r²SCAN run on Rb2TeSeS4 [P1, no. 1] finished: volume = 31.7 Å³ per atom
SCAN+rVV10 run on Re3S4Te2 [P3m1] finished: electronic DOS in a window of about ±0.2 eV centered on the Fermi energy = 0.718 states/eV per atom